With DFT (r2SCAN), we obtain for CsNaBi2Ti4O12 (Amm2, #38) (biaxial ε_∥ = -0.5%, (001) plane) an energy relative to the unstrained structure of 0.403 meV/atom and an average in-plane stress (tensile positive) of -0.891 GPa.
With PET-OMAD-S (machine-learned potential), we obtain for wurtzite-stannite Cu2CdGeS4 (-0.8% uniaxial deformation along [001]) an energy relative to the unstrained structure of 0.451 meV/atom and a uniaxial stress σ (positive in tension) of -0.921 GPa.
Calculations on BaCd2P2 (P-3m1) (+1.5% biaxial strain in the (11-20) plane) with PET-OMAD-S (machine-learned potential) yield an energy relative to the unstrained structure of 3.742 meV/atom and an average in-plane stress (tensile positive) of 1.581 GPa.
With MACE-MPA-0 (machine-learned potential), we obtain for CaCu3O4 (Cmmm, #65) (-1.5% uniaxial deformation along [010]) an energy relative to the unstrained structure of 2.395 meV/atom and a uniaxial stress σ (positive in tension) of -4.152 GPa.